Simulation summary

When the (C$_{\mathrm{Si}}$–Au$_{\mathrm{Si}}$) defect complex in c-Si (charge 0, spin 1/2, about Cs symmetry, nucleus: Si with 4 Si at 2.35 to 2.38 Å, 5.86 Å from the atom with the most spin, mean of 2 alike) is calculated with HSE06 (remark: the isotropic part lacks core polarization), the ²⁹Si principal hyperfine coupling constant (smallest in magnitude) is -15.3 MHz, the ²⁹Si principal hyperfine coupling constant (intermediate in magnitude) is -16.3 MHz and the ²⁹Si principal hyperfine coupling constant of largest magnitude is -28.0 MHz. We ran HSE06 on a Fe$_{\mathrm{Si}}$ center in 4H-CSi (4H polytype, charge +1, spin 3/2, on the hexagonal site of Si, about C3v symmetry, nucleus: Si with 4 C at 1.87 to 1.89 Å, 3.13 Å from the atom with the most spin, mean of 3 alike) (remark: the ground state is unsure; the isotropic part lacks core polarization) and found that its ²⁹Si principal hyperfine coupling constant (smallest in magnitude) is -10.3 MHz, its ²⁹Si principal hyperfine coupling constant (intermediate in magnitude) is -10.8 MHz and its ²⁹Si principal hyperfine coupling constant of largest magnitude is -14.3 MHz.